Simulation summary

* As₂₄Cd₁₅CoP₈Sn₁₆ in P1: r2SCAN+rVV10 net magnetic moment μ 0.0 μB per atom
* BaAu3Si2 in C2/m: r2SCAN net magnetic moment μ 0.0 μB per atom
* O₈SmTlW₂ in C2/c: HSE06 (remark: 4f moments left out) net magnetic moment μ 0.0 μB per atom
* HfIrGa in P-62m: PBEsol net magnetic moment μ 0.0 μB per atom